Simulation summary

formula & symmetry & system & functional & remark & result \\
\hline
HfCo$_5$ & F$\bar{4}$3m, No. 216 & neutral Hf vacancy ($\mathrm{V_{Hf}}$), 24-atom simulation cell & HISS & - & mean density of states in a window of roughly ±0.4 eV centred on E$_F$ 0.224 states/eV per atom \\
ordered IrAl$_{0.5}$Ga$_{0.5}$O$_4$ & Imm2, No. 44 & - & HSE & - & volume 9.9 Å^3/atom \\
KAg2VO4 & I-42m & (100) surface, 14.5 Å film & HSE & - & theoretical direct band gap 2.657 eV \\
AgBGeO4 & I-4 & (100) surface, 4.9 Å film & HSE & - & theoretical electronic band gap 3.86 eV \\
ZrCo$_2$Al & Fm$\bar{3}$m, No. 225 & (110) facet, film thickness 6.4 Å & HSE & - & magnetic moment 0.52 μB/atom \\
Pt$_2$CuAl & P4/mmm, No. 123 & Ni dopant on an Al site ($\mathrm{Ni_{Al}}$), 1 in every 8 substituted & r2SCAN+rVV10 & - & ΔE$_{sub}$ 2.49 eV \\
Sn3S2Se4 & - & neutral Sn-on-Se antisite (site 2 of 2) in a sheet, 27-atom cell & HSE & doubtful & CBM depth below vacuum 4.51 eV \\
Cu$_2$Sn$_3$ & R$\bar{3}$c, No. 167 & (0001) facet, film thickness 10.5 Å & HISS & doubtful: it includes the strain energy of another functional's geometry & γ$_{surf}$ 0.76 J/m2 \\
Ba$_2$Ca$_2$SbBiS & I4mm, No. 107 & (100) facet, film thickness 5.2 Å & r²SCAN & - & γ$_{surf}$ 0.49 J/m2 \\
L12 CrPt$_3$ & Pm$\bar{3}$m, No. 221 & Pd dopant on a Cr site ($\mathrm{Pd_{Cr}}$), 12.5% Pd doping & GGA-PBEsol & - & mean density of states in a window of roughly ±0.4 eV centred on E$_F$ 1.129 states/eV per atom; spin polarization near the Fermi level 49.76 %; net spin magnetic moment per cell 16.91 μ_B; largest on-site spin moment 2.696 μ_B \\
Hf4TiC5 & I4/m & (100) surface, 10.8 Å film & HSE & doubtful: it includes the strain energy of another functional's geometry & γ$_{surf}$ 2.61 J/m2 \\
ZrPd$_6$Zn & P4/mmm, No. 123 & neutral Pd on the Zn site ($\mathrm{Pd_{Zn}}$), 32-atom simulation cell & r²SCAN & - & mean density of states in a window of roughly ±0.4 eV centred on E$_F$ 0.628 states/eV per atom \\
Y$_2$PdAu$_3$Ga$_4$ & P$\bar{4}$m2, No. 115 & neutral Au vacancy ($\mathrm{V_{Au}}$) (4-fold site), 30-atom host supercell, chemical potentials taken from the elemental phases & r²SCAN & - & formation energy 0.93 eV \\
Rb$_2$NbCl$_6$ & Fm$\bar{3}$m, No. 225 & Bi dopant on a Nb site ($\mathrm{Bi_{Nb}}$), 1 in every 4 substituted & GGA-PBEsol & - & ΔE$_{sub}$ 1.19 eV \\
Pt$_4$NiAg & P4/mmm, No. 123 & - & PBEsol+SOC & - & theoretical electronic band gap 0.00 eV \\
K$_4$Na$_2$AsBi & P$\bar{6}$m2, No. 187 & Te dopant on an As site ($\mathrm{Te_{As}}$), 1 in every 4 substituted & HSEsol & - & net spin magnetic moment per cell 1 μ_B; largest on-site spin moment 0.009 μ_B \\
BaSrCrO4 & P21/m & - & GGA-PBEsol & - & magnetic moment 0.29 μB/atom \\
Ge5Si3C2 & Imm2 & - & PET-OMAD-S (machine-learned potential) & - & volume 16.9 Å^3/atom \\
TiBi$_2$FeO$_6$ & R3, No. 146 & - & HSE & - & cell parameter a 5.657 Å; lattice parameter c 13.99 Å \\
Zr$_4$NiP & P4/mcc, No. 124 & (101) facet, film thickness 6.1 Å & r²SCAN & - & average nearest-neighbor distance 2.626 Å; slab thickness between the outermost nuclei 4.623 Å; minimum distance between any two atoms 2.559 Å \\
VGeO$_4$ & I$\bar{4}$, No. 82 & neutral Ge vacancy ($\mathrm{Vac_{Ge}}$), 30-atom simulation cell & r²SCAN & - & net spin magnetic moment per cell 1 μ_B; largest on-site spin moment 0.782 μ_B \\
Y$_2$ScGe$_2$ & P4/mbm, No. 127 & (100) facet, film thickness 3.6 Å & GGA-PBEsol & - & mean density of states in a window of roughly ±0.2 eV centred on E$_F$ 1.617 states/eV per atom \\
ZnCu$_3$O$_4$ & Pm$\bar{3}$m, No. 221 & - & SevenNet-l3i5 (machine-learned potential) & - & volume 9.6 Å^3/atom \\
MgCoO3 & R-3 & (0001) surface, 13.5 Å film & r²SCAN & - & γ$_{surf}$ 1.08 J/m2 \\